We ran r²SCAN+U on tetragonal NpPu$_4$O$_{10}$ (I4/m) and found that its mean atoms-in-molecules (AIM) charge on Np is 2.57 e, its mean atoms-in-molecules (AIM) charge on Pu is 2.51 e and its mean atoms-in-molecules (AIM) charge on O is -1.26 e.

When tetragonal ZrNi$_2$Pt (P4/mmm) is calculated with r²SCAN, the average volume per atom is 14.1 Å^3/atom.

When tetragonal Fe$_{19}$GaN$_5$ (P4/m) is calculated with r²SCAN, the nitrogen 2p occupation number per atom is 4.4 and the mean energy of the filled nitrogen 2p states measured from the Fermi level is -6.94 eV.

When tetragonal TiTaZn$_2$ (P4mm) is calculated with r²SCAN, the Ti magnetic moment is 0.63 Bohr magnetons.

When orthorhombic BaAgScS$_3$ (Cmcm) is calculated with r²SCAN, the band gap E$_g$ neglecting spin-orbit coupling (r2SCAN) is 1.55 eV.

When Gd2Cu2In (P4/mbm) is calculated with r²SCAN (remark: metallic, and in good metals electrons carry most of the heat), the B/G is 2.01, the v$_l$ is 3.81 km/s, the shear-wave speed c$_s$ is 2.09 km/s, the average acoustic velocity is 2.33 km/s, the Debye temperature θ$_D$ is 249 K and the κ$_L$,min is 0.57 W m-1 K-1.

When tetragonal La$_2$Ni$_3$PdGe$_4$ (P$\bar{4}$m2) is calculated with r²SCAN, the ρλ figure of merit along the worst transport axis is 25.8 ×10⁻¹⁶ Ω m².

We ran r²SCAN on monoclinic SrAu$_4$Zn (C2/m) and found that its absorptive part ε$_2$ of the interband dielectric function averaged from 800 to 2500 nm is 46.

When Rb2Rh(NO3)5·H2O (P-1) is calculated with r²SCAN, the hydrogen 1s occupation number per atom is 0.4, the centre of gravity of the occupied H 1s states with respect to the top of the valence band is -8.17 eV, the oxygen 2p occupation number per atom is 4.5 and the centre of gravity of the occupied O 2p states with respect to the top of the valence band is -3.78 eV.

We ran r²SCAN on monoclinic silver vanadium trioxide (P2$_1$/m) and found that its bulk modulus B is 64 GPa.

When rhombohedral Ni$_5$Sb(PO$_4$)$_6$ (R3) is calculated with r²SCAN+U shifted to the HSE06 gap, the theoretical absorption edge offset above E$_g$ is 0.11 eV, the threshold energy for direct absorption of 10 per micrometer is 1.09 eV, the 589 nm absorption coefficient due to k-conserving transitions is 12 per μm and the ideal solar cell efficiency η (thickness L = 0.5 μm, direct absorption) is 27.1 %.

We ran r²SCAN on monoclinic LaYCo$_2$Si$_4$ (Pm) (remark: metallic, and in good metals electrons carry most of the heat) and found that its B/G is 1.69, its v$_l$ is 6.27 km/s, its shear-wave speed c$_s$ is 3.61 km/s, its average acoustic velocity is 4.00 km/s, its Debye temperature θ$_D$ is 463 K and its κ$_L$,min is 1.1 W m-1 K-1.

When tetragonal Cs$_5$AsP$_4$Se$_{12}$ (P4$_2$/m) is calculated with r²SCAN+rVV10, the distance to the convex hull is 0.0 meV per atom, the E$_{coh}$ per atom is 3.20 eV per atom and the ρ$_{calc}$ is 4.16 g/cc.

When orthorhombic La$_2$Cu$_5$Si$_3$ (Ibam) is calculated with r²SCAN, the ε″ (interband, 3 eV) is 12 and the ε″ (interband, 5 eV) is 8.5.

When rhombohedral Sc$_5$N$_4$ (R$\bar{3}$m) is calculated with r²SCAN, the ε″ (interband, 3 eV) is 2.9 and the ε″ (interband, 5 eV) is 6.4.

When monoclinic SrAg$_2$PdF$_6$ (P2$_1$/c) is calculated with r²SCAN, the effective mass of electrons at an angle of 3° to the normal of the (100) plane is 5.8 m_e, the electron effective mass along the b axis is 20 m_e and the electron effective mass along a direction 3° from [001] is 27 m_e.